{"compound": "O-vacancy defect near the interface between Al2O3 and GaN(0001)", "system": "2.9 Å inside the a-Al2O3 layer, measured from interface 2 with the N-face (000-1) of GaN, site bonded to 3 Al atoms", "method": "DFT-HSE06", "remark": "one site in one model; a metastable level; includes a wider rearrangement of the stack; a lower structure may be missing; this method missed its lab check", "transition level above valence band of GaN (+2/+1) [eV]": 2.02, "transition level below conduction band of GaN (+2/+1) [eV]": 1.19, "transition level above valence band of amorphous Al2O3 (+2/+1) [eV]": 3.15, "transition level below conduction band of amorphous Al2O3 (+2/+1) [eV]": 2.28}
{"compound": "a Si dangling bond (backed by three N) near the interface of Si3N4 on the polar faces of GaN", "system": "1.0 Å into the amorphous Si3N4 from interface 2, the N face, (000-1), of GaN against Si3N4", "method": "DFT-HSE06", "remark": "one site in one model; this method missed its lab check", "transition level above valence band of GaN (+1/0) [eV]": 3.06, "transition level below conduction band of GaN (+1/0) [eV]": 0.15, "transition level above valence band of amorphous Si3N4 (+1/0) [eV]": 2.75, "transition level below conduction band of amorphous Si3N4 (+1/0) [eV]": 1.70}